Cd$_{4}$SnSe$_{5}$ (cadmium tin selenide) (I4/mmm) (under uniaxial strain of -2% in the [110] direction) was studied in LDA, where its calculated energy gap equals 0.0 eV.